DFT results

Compound	Symmetry	System	Method	Result
Ag4 Al1 Sc5(110) surface	#123	4.8 Å thick	r2SCAN+D3(BJ)	N(E) within ~0.2 eV of EF 1.134 states/eV per atom
HfPt2	I4/mmm	(101) surface, 12.7 Å film	r²SCAN	N(E) within ~0.2 eV of EF 0.423 states/eV per atom
ScHf2N3	P-3m1	(10-10) surface, 8.2 Å film	SOGGA	N(E) within ~0.2 eV of EF 0.356 states/eV per atom
NbRu2NiAl2	Amm2	(010) surface, 4.2 Å film	LDA	N(E) within ~0.2 eV of EF 0.731 states/eV per atom
In5 Pt1(100) surface	#140	10.5 Å thick	HISS	N(E) within ~0.2 eV of EF 0.366 states/eV per atom
Ca3 Sr4	#139	-	HSE	N(E) within ~0.2 eV of EF 1.221 states/eV per atom
ferberite (FeWO4)	-	(001) slab, 4.9 Å thick	GGA-PBEsol	N(E) within ~0.2 eV of EF 0.502 states/eV per atom; spin polarization near the Fermi level -100 %; max. atomic spin moment ms 3.245 μ_B
Ir1 Si2 Ti2(100) surface	#127	12.2 Å thick	r²SCAN	N(E) within ~0.2 eV of EF 0.490 states/eV per atom
As2 Cr3 Fe3 Ge1	#189	-	HSE	N(E) within ~0.2 eV of EF 0.246 states/eV per atom; spin polarization near the Fermi level -28.77 %; max. atomic spin moment ms 3.204 μ_B
Mg2 Pd3 Sb1(10-10) surface	#164	11.7 Å thick	vdW-DF3-opt1	N(E) within ~0.2 eV of EF 0.411 states/eV per atom
Mo4 Nb1 W1	#35	-	HISS	N(E) within ~0.2 eV of EF 0.366 states/eV per atom
Co1 Hf5 Ru4(101) surface	#123	6.3 Å thick	HSE	N(E) within ~0.2 eV of EF 0.432 states/eV per atom